CaCuAs (P4/nmm) / PET-MAD-S 1.6 (machine-learned potential) / Debye temperature derived from elastic moduli 337.0 K
FrAg2CuS2 (C2/m) / HSE / Debye temperature derived from elastic moduli 111.2 K
RbMg4PAs2 (P4/mmm) / AM05 / Debye temperature derived from elastic moduli 253.9 K
B2 RhFe (Pm-3m), on the lattice of RhGa / DFT-LDA / Debye temperature derived from elastic moduli 381.8 K
Ga5AlN2As4 (Cm) / PET-OMAD-S (machine-learned potential) / Debye temperature derived from elastic moduli 371.0 K
ScTi2As (Cmcm), cell parameters taken from ScZr2As / GGA-PBEsol / Debye temperature derived from elastic moduli 370.7 K
Mn5Fe (Cm) / GGA-PBEsol / Debye temperature derived from elastic moduli 639.0 K
Nb5In3 (Cmmm) / GGA-PBEsol / Debye temperature derived from elastic moduli 320.8 K
Ba5Hg (C2/m) / r²SCAN / Debye temperature derived from elastic moduli 107.1 K
SrCd2Pt (Cmcm) / GGA-PBEsol / Debye temperature derived from elastic moduli 191.3 K
SrIrPd (Imma) / r²SCAN / Debye temperature derived from elastic moduli 269.0 K
Cd4Sn2S3Se3 (Cm) / GGA-PBEsol / Debye temperature derived from elastic moduli 253.7 K
Ga4NP2As (Pm) / GGA-PBEsol / Debye temperature derived from elastic moduli 413.2 K
ScInPo2 (P-3m1) / SG4 / Debye temperature derived from elastic moduli 156.5 K
KLaSSe (R3m) / GGA-PBEsol / Debye temperature derived from elastic moduli 250.2 K
MgScTa (I4mm) / GGA-PBEsol / Debye temperature derived from elastic moduli 266.1 K
CsK2I3 (P-3m1) / AM05 / Debye temperature derived from elastic moduli 109.4 K
Rb2AgAuH6 (I4/mmm) / WC / Debye temperature derived from elastic moduli 198.7 K
Ag3VS3Te (R3m) / r²SCAN / Debye temperature derived from elastic moduli 160.1 K
Ca2Pd2Ag (C2/c) / GGA-PBEsol / Debye temperature derived from elastic moduli 240.0 K
In3Ga3PSb5 (Pm) / PET-MAD-S 1.6 (machine-learned potential) / Debye temperature derived from elastic moduli 229.8 K
In5BAs6 (Pm) / GGA-PBEsol / Debye temperature derived from elastic moduli 193.4 K
ZrPtGe (Pnma) / r²SCAN / Debye temperature derived from elastic moduli 356.7 K
In3S4 (Cmmm), on the lattice of Sc3S4 / GGA-PBEsol / Debye temperature derived from elastic moduli 358.0 K